Cu3Ga5Al3 (I4mm) by r²SCAN → V/N 15.3 Å³ per atom
FrPbAt3 (R-3c), (0001)-oriented surface by r²SCAN+rVV10 → E_surf 0.20 J/m^2
Co3Ga3O8 (R-3m) by HSE06 → theoretical smallest valence-to-conduction band separation at the same k-point 1.21 eV
Cu2ZnS6 (Pnnm) by r²SCAN+rVV10 → magnetization M 0.00 μB/atom
ScAsSe2S (P63/m) by r²SCAN+rVV10 → crystal density 3.94 g cm⁻³, energy relative to the most stable decomposition products 50 meV atom⁻¹, cohesive energy (E_coh) 4.23 eV per atom
Mn2Fe2AsSe2 (P4/nmm) by r²SCAN → formation energy -0.51 eV per atom
ordered Sn0.5Ge0.5Te (P6_3mc) by r²SCAN+rVV10 → lattice contribution to the thermal conductivity along a at 300 K (Boltzmann transport, r2SCAN functional) 4.41 W m-1 K-1, BTE-calculated b-direction phonon thermal conductivity κph at 300 K in r2SCAN 4.41 W m-1 K-1, r2SCAN BTE lattice thermal conductivity along c at 300 K 0.67 W m-1 K-1, mean free path above which phonons carry half of the heat at 300 K (Boltzmann transport, r²SCAN) 34.1 nm, mean κ_lat at 300 K with no phonon–isotope scattering (r2SCAN phonon BTE) 3.22 W m-1 K-1, r2SCAN BTE 4ph share of heat-carrying phonon scattering at T = 300 K 7.5 %
Mg5Ag2Sb4 (I-42m) by r²SCAN → bulk elastic modulus 45 GPa